Calculated properties

Ge3 Rh5, (100)-oriented slab, about 14 Å thick, with Pd for the outermost Rh / DFT-HSE06 / work function φ: 4.48 eV
Al4 Pd1 Y5 (110) [#123], 7.5 Å film / vdW-DF2 / work function φ: 3.88 eV
WPtAu [P4/nmm], (100) surface, 5.5 Å film / DFT-r2SCAN / work function φ: 4.96 eV
Fe2 Ni6 Pd1, (001)-oriented slab, about 7 Å thick (on the ordered crystal's own axes), with Co for the outermost Ni / DFT (LDA) / work function φ: 4.17 eV
Ge2 Pt1 Ti1 (010) [#26], 6.4 Å film / DFT-r2SCAN / work function φ: 4.80 eV
Pd2 Sn1 Ti1, (100)-oriented slab, about 8 Å thick ({110} on the underlying tetragonal axes), with Ni for the outermost Pd / DFT-r2SCAN (remark: doubtful) / work function φ: 4.14 eV
Fe1 Ti2 V1 (110) [#123], 8.3 Å film / DFT-r2SCAN / work function φ: 4.19 eV
Pd5 Se1 (010) [#12], 10.8 Å film / WC / work function φ: 5.10 eV
Ge1 Pt8 (110) [#139], 11.7 Å film / DFT-HSE06 / work function φ: 5.51 eV
Ta5 Te2 [#139], 2D sheet, 2 layers / r2SCAN+D3(BJ) / work function φ: 3.81 eV
In2 Ir1 (110) [#225], 4.5 Å film / DFT-HSE06 / work function φ: 4.24 eV
Hf1 Sc2 Zn6 (101̄0) [#191], 6.4 Å film / DFT-PBEsol / work function φ: 4.28 eV
Co3Cu [R-3m], (11-20) surface, 4.9 Å film / DFT-HSE06 (remark: doubtful: the cells may be in different spin or electronic states, so their differences needn't come from the stated change) / work function φ: 4.40 eV
ScNiAl2 [Cmcm], (001) surface, 13.3 Å film / DFT-PBEsol / work function φ: 4.04 eV
ordered pyrite NaO₂ (001), 10.9 Å film / DFT-PBEsol / work function φ: 4.28 eV
Mo1 Nb4 (110) [#87], 10.3 Å film / DFT-PBEsol / work function φ: 3.78 eV